bare (110)-oriented molybdenum surface, surface Mo atom (bonded to H and 10 Mo; level with the adsorbate-free surface's top heavy atom; one of 2 alike) beside the adsorbed product of the step NMe2* → MeN=CH2* + H* (earlier: NMe2 is adsorbed alone), θ = 0.89 nm⁻² by r2SCAN ΔSCF on r2SCAN+rVV10 geometries (remark: its lab check passed, but had no case like this; the product may have lower forms) → core-level Mo 3d5/2 binding energy (from the Fermi level, calibrated to one measured line) 227.75 eV, core-level Mo 3d5/2 binding-energy shift (relative to the substrate's own line) -0.15 eV, initial-state part of the Mo 3d5/2 shift (relative to the substrate's own line) -0.05 eV, final-state (screening) part of the Mo 3d5/2 shift (relative to the substrate's own line) -0.10 eV